Formula  Symmetry  Functional  Remark  Result
ordered SrSe₀.₅Te₀.₅  P4/mmm  RPA@r2SCAN  -  formation energy -2.16 eV atom⁻¹
Cd₃PbSe₃S  Cm  LAK  doubtful: it includes the strain energy of another functional's geometry  mixing energy relative to PbCd₃Se₄ and PbCd₃S₄ in the I-42m structure -0.057 meV atom⁻¹